First-principles data

With DFT-LDA, we obtain for HgSnSe (Cmme) a formation energy of -0.2 eV per atom. Calculations on H6NaRuY (No. 216) with PBE0 yield a volume of 9 Å³ per atom. With r2SCAN+D3(BJ), we obtain for 3R-tantalum diselenide (No. 160) (strained +4.5% in shear between [1-100] and [11-20]) (remark: without LO-TO splitting) a highest zone-center phonon frequency of 255 cm⁻¹. With HISS, we obtain for CrO2Sb2Se3 (No. 139) a computed band gap of 0.0 eV. With DD-r2SCANH, we obtain for hafnium disulfide (HfS2) (No. 227) a computed smallest direct gap of 1.677 eV. With rVV10, we obtain for F8Pb2Ti (No. 12) a formation energy of -3.0 eV per atom. Calculations on In6PSb5 (No. 21) (strained +2.25% in shear between [100] and [010]) with r2SCAN meta-GGA yield a mean distance to the nearest neighbour of 2.731 Å, a shortest distance from P to its first shell of neighbours of 2.607 Å and a longest distance from P to its first shell of neighbours of 2.620 Å. Calculations on MoNb4V (No. 164) with HSE06 hybrid DFT yield a computed band gap of 0.0 eV. With r2SCAN meta-GGA, we obtain for AuInSn2 (No. 139) (lattice parameters set to AuAg2In values) a resistivity times mean free path, ρλ (along c) of 6.257 10⁻¹⁶ Ω m². With HISS, we obtain for AuCuO4Pb2 (No. 123) a lowest optical phonon at the zone centre (negative if imaginary) of -92.33 cm⁻¹. Calculations on ZnCdO2 (P-4m2) with r2SCAN+D3(BJ) yield a volume of 14 Å³ per atom. Calculations on Ga2STe (No. 186) ((0001) biaxial strain, ε = +1.6%) with rVV10 yield an energy relative to the unstrained cell of 3.702 meV/atom and a mean in-plane stress, positive in tension of 1.334 GPa. Calculations on AgAlCd2Te4 (No. 121) ((001) biaxial strain, ε = -1.5%) with TM yield a volume of 32 Å³ per atom. Calculations on GaRhS (No. 31) with PET-OMat-S (machine-learned potential) (remark: without LO-TO splitting) yield a highest zone-center phonon frequency of 381 cm⁻¹. With r2SCAN+rVV10, we obtain for AlKTe2 (No. 122) a volume of 35 Å³ per atom. Calculations on AlInPSb (No. 8) with DFT (PBEsol) yield a mean electron effective mass of 0.08 electron masses.